Computed values

Mg$_{3}$PtAl$_{3}$Sn$_{2}$ intermetallic (P$\bar{6}$2m) by r²SCAN -> average Bader charge of Mg 1.58 e, average Bader charge of Pt -4.48 e, average Bader charge of Al 1.44 e, average Bader charge of Sn -2.29 e
CaAg$_{5}$In intermetallic (I$\bar{4}$m2) by r²SCAN -> average Bader charge of Ca 1.43 e, average Bader charge of Ag -0.36 e, average Bader charge of In 0.35 e
Ba3Si4 (P42/mnm) by r²SCAN -> average Bader charge of Ba 1.23 e, average Bader charge of Si -0.92 e
C26H31NO3 (P1) by r2SCAN+rVV10 -> average Bader charge of C 0.15 e, average Bader charge of H 0.04 e, average Bader charge of O -1.21 e, average Bader charge of N -1.27 e
KSm2Sb3Se8 (Pnma) by r2SCAN+rVV10 -> average Bader charge of K 0.81 e, average Bader charge of Sm 1.86 e, average Bader charge of Sb 1.02 e, average Bader charge of Se -0.95 e
carrollite (Co$_{2}$CuS$_{4}$) by r²SCAN -> average Bader charge of Cu 0.60 e, average Bader charge of Co 0.79 e, average Bader charge of S -0.55 e
Ca$_{6}$Ge$_{2}$NF (Fm$\bar{3}$m) by r²SCAN -> average Bader charge of Ca 1.34 e, average Bader charge of Ge -2.56 e, average Bader charge of N -2.01 e, average Bader charge of F -0.92 e
Ca$_{5}$Au$_{6}$Ga$_{4}$ intermetallic (Cm) by r²SCAN -> average Bader charge of Ca 1.43 e, average Bader charge of Au -1.13 e, average Bader charge of Ga -0.09 e
C30H24N10O2 (P-1) by r2SCAN+rVV10 -> average Bader charge of C 0.31 e, average Bader charge of H 0.16 e, average Bader charge of O -1.23 e, average Bader charge of N -1.08 e
Ti$_{3}$Ni$_{2}$Al$_{3}$ intermetallic (P$\bar{6}$2m) by r²SCAN -> average Bader charge of Ti 1.26 e, average Bader charge of Ni -1.88 e, average Bader charge of Al -0.01 e
Ag2W2O7 (C2/m) by r²SCAN -> average Bader charge of Ag 0.80 e, average Bader charge of W 2.99 e, average Bader charge of O -1.08 e
C$_{4}$H$_{4}$Br$_{2}$CuN$_{8}$O$_{6}$ (P2$_{1}$/c) by r2SCAN+rVV10 -> average Bader charge of Cu 1.24 e, average Bader charge of C 1.09 e, average Bader charge of O -0.95 e, average Bader charge of N -0.62 e, average Bader charge of H 0.23 e, average Bader charge of Br 2.11 e
ScBC (P63/mmc) by r²SCAN -> average Bader charge of Sc 1.35 e, average Bader charge of B 0.99 e, average Bader charge of C -2.33 e
strontium neodymium tantalum oxide Sr$_{2}$NdTaO$_{6}$ (P2$_{1}$/c) by r²SCAN -> average Bader charge of Sr 1.61 e, average Bader charge of Nd 2.17 e, average Bader charge of Ta 3.01 e, average Bader charge of O -1.40 e
YCm$_{4}$N$_{5}$ (I4/m) by r²SCAN -> average Bader charge of Y 1.96 e, average QTAIM charge on Cm 1.74 e, average Bader charge of N -1.79 e
ScRhIrZn intermetallic (F$\bar{4}$3m) by r²SCAN -> average Bader charge of Sc 1.60 e, average Bader charge of Rh -0.74 e, average Bader charge of Ir -1.27 e, average Bader charge of Zn 0.40 e
rubidium europium oxide RbEuO$_{2}$ (R$\bar{3}$m) by r²SCAN -> average Bader charge of Rb 0.81 e, average Bader charge of Eu 1.98 e, average Bader charge of O -1.39 e
ordered YNi$_{2}$Sn$_{0.5}$Ge$_{1.5}$ (P$\bar{4}$m2) by r²SCAN -> average Bader charge of Y 1.75 e, average Bader charge of Ni -0.55 e, average Bader charge of Sn 0.10 e, average Bader charge of Ge -0.46 e
Ca$_{3}$CuAu intermetallic (C2/m) by r²SCAN -> average Bader charge of Ca 1.17 e, average Bader charge of Cu -1.45 e, average Bader charge of Au -2.06 e
La4IrPdTe2 (P2/m) by r2SCAN+rVV10 -> average Bader charge of La 1.51 e, average Bader charge of Ir -1.96 e, average Bader charge of Pd -1.54 e, average Bader charge of Te -1.28 e
cesium lithium plutonium bromide CsLiPuBr$_{5}$ (C2/c) by r2SCAN+U -> average Bader charge of Cs 0.87 e, average Bader charge of Li 0.91 e, average Bader charge of Pu 1.96 e, average Bader charge of Br -0.75 e
Sr$_{2}$YPt$_{4}$In$_{3}$ intermetallic (P$\bar{4}$m2) by r²SCAN -> average Bader charge of Sr 1.44 e, average Bader charge of Y 1.66 e, average Bader charge of Pt -1.41 e, average Bader charge of In 0.37 e
CrPd$_{5}$Au$_{6}$ intermetallic (Immm) by r²SCAN -> average Bader charge of Cr 1.05 e, average Bader charge of Pd 0.01 e, average Bader charge of Au -0.18 e
scandium ruthenium germanide Sc$_{2}$RuGe$_{2}$ (P4/mbm) by r²SCAN -> average Bader charge of Sc 1.54 e, average Bader charge of Ru -0.90 e, average Bader charge of Ge -1.09 e